crystal; space group; case; functional; remark; result
FeCoNi6; Cmcm; -0.5% biaxial strain in the (010) plane; r2SCAN; -; net magnetic moment μ 1.17 μB/atom
Ca2OS; Pmmn; -; PBEsol; -; conduction-band effective mass 0.47 m0
MnIr3O8; R-3m; +2% strain along [11-20], no Poisson relaxation; PBEsol+DMFT; -; "largest lasting magnetic moment of any d shell in the paramagnetic regime 3.148 μB; largest instantaneous d-shell moment m_inst 3.330 μB"
Mn4FeRu3Ni4Ga4; P-43m; +0.75% uniaxial strain along [111]; r2SCAN; -; cell volume per atom 12.5 Å3/atom
YMn2B6; Immm; -; PBEsol; -; "reflectance at 589 nm 53.79 %; refractive index n (λ = 589 nm) 2.574; extinction coefficient κ (λ = 589 nm) 3.083; refractive index n (λ = 193 nm) 1.959; extinction coefficient κ (λ = 193 nm) 2.044"
MgRuCo2C; P4/mmm; +3% isotropic strain within the (001) plane; LDA; -; cell volume per atom 11.4 Å3/atom
Zn3P2O8; P-1; -2.25% strain along [010], no Poisson relaxation; r2SCAN+D4; -; conduction-band effective mass 0.43 m0
CuAlF4; P-43m; -; SevenNet-l3i5 (machine-learned potential); doubtful: the cell is unstable against strain in DFT; "longitudinal wave speed cL in a polycrystal 4.567 km/s; aggregate shear-wave velocity VS 1.629 km/s; Debye temperature ΘD from the average sound velocity 227.0 K"
CSe2; P42/mnm; -; r2SCAN+D3(BJ); -; "elastic stiffness constant C33 7.80 GPa; elastic stiffness constant C44 3.55 GPa"
Ni5Si; P-62m; +0.75% strain applied along the [11-20] axis; PET-MAD-S 1.6 (machine-learned potential); -; cell volume per atom 10.4 Å3/atom
AlGaN2; P3m1; +2.4% strain applied along the [11-20] axis; MACE-MPA-0+D3(BJ) (machine-learned potential); -; cell volume per atom 11.0 Å3/atom
VPt4Ni3Si4; Pm; -; vdW-DF-C09; doubtful: it includes the strain energy of another functional's geometry; ΔHf -0.61 eV atom⁻¹
In3PBi2; P4/mmm; -; MS-PBEl; -; cell volume per atom 25.9 Å3/atom
Mn3Fe3PdNi; Cmcm; -; MACE-MPA-0 (machine-learned potential); -; "GH 49.11 GPa; Young's modulus E in the Hill approximation 131.6 GPa; largest normal-mode wavenumber at the simulation cell's Brillouin-zone center 269.3 cm⁻¹; configurational energy (C2/m ordering taken as zero) -18.38 meV/atom; VRH Poisson's ratio 0.340; longitudinal wave speed cL in a polycrystal 5.000 km/s"
ScLiO2; P63/mmc; -; LDA; -; ΔHf -3.14 eV atom⁻¹
VFe2Ni5; I4/mmm; -; PET-OMat-S (machine-learned potential); -; lowest optical phonon frequency at Γ (imaginary shown as negative) 119.5 cm⁻¹